When NaInTe2 [I4/mcm] is calculated with HSE06+D3(BJ), the calculated band gap is 1.35 eV.
We ran PBE on alpha-tellurium dioxide ((001)-plane biaxial strain: +1.6%) and found that its static k value is 24.8. As measured, unstrained TeO2 (P41212) has a static permittivity of 23.4 (single crystal, 298 K).
We ran PBE+D3(BJ) on VSnS$_2$Se$_2$ [P$\bar{3}$m1, No. 164] (constrained to the VPtS$_2$Se$_2$ lattice) and found that its DOS near E$_F$ (about ±0.2 eV) is 0.519 states/eV per atom, its degree of spin polarisation around E$_F$ is 72.22 % and its max. atomic spin moment m$_s$ is 1.324 Bohr magnetons.
When Al$_6$N$_5$Sb [Cm, No. 8] is calculated with r²SCAN, the formation energy is -0.98 eV/atom.
We ran PBE on a free-standing 2D crystal of Hg$_6$Si$_2$O$_7$ (uniaxial strain ε$_{xx}$ = -1.2%, x ∥ shortest lattice vector) and found that its in-plane lateral strain is 0.404 %.
We ran PET-MAD-S 1.6 (machine-learned potential) on Ge2Ga2Te5 [P-3m1] (remark: doubtful: it includes the strain energy of another functional's geometry) and found that its formation energy is -0.15 eV/atom.
When PtAu [R$\bar{3}$m, No. 166] ((0001)-plane biaxial strain: -0.8%) is calculated with EAM (force field), the V/N is 16.9 A^3/atom.
When CdCrO$_4$ (cadmium chromate) [I4$_1$/amd, No. 141] is calculated with RPBE (remark: without LO-TO splitting), the highest phonon wavenumber at q = 0 (without LO–TO splitting) is 880 1/cm.
When Sr2HfPbO6 [C2/m] is calculated with MACE-MPA-0 (machine-learned potential), the bulk modulus K is 142 GPa.
When RbH$_8$InN$_4$ [P4/n, No. 85] is calculated with SevenNet-l3i5+D3(BJ) (machine-learned potential), the polycrystalline shear modulus in the Voigt-Reuss-Hill approximation is 8.63 GPa, the Hill Young's modulus E$_H$ is 21.91 GPa, the elastic tensor component C$_{11}$ is 26.05 GPa, the elastic tensor component C$_{12}$ is 5.47 GPa, the elastic tensor component C$_{13}$ is 13.39 GPa and the elastic tensor component C$_{33}$ is 28.83 GPa.
We ran PBE on TaWSi$_2$C$_4$ [P3m1, No. 156] ((0001)-plane biaxial strain: -1.6%) and found that its calculated band gap is 0.00 eV.
When PdPt$_3$S$_3$Te [Pm, No. 6] is calculated with PBEsol, the V/N is 20.1 A^3/atom.
When ZnSnO$_3$ (zinc metastannate) [R32, No. 155] ((0001)-plane biaxial strain: +2.4%) is calculated with PET-OMAD-S (machine-learned potential), the strain energy per atom is 12.65 meV/atom and the average in-plane normal stress (+ tensile, − compressive) is 7.095 GPa.
We ran PET-OMAD-S (machine-learned potential) on Co4GeSi3 [R3] (+3% biaxial strain in the (0001) plane, other dimensions held) and found that its strain energy per atom is 27.40 meV/atom and its average in-plane normal stress (+ tensile, − compressive) is 12.43 GPa.
We ran PBE on TaTiSi$_2$ [Pmmm, No. 47] and found that its formation energy is -0.39 eV/atom.
We ran PBEsol on GeSi3O8 [P3] (+0.8% uniaxial strain along [0001]) and found that its V/N is 16.3 A^3/atom.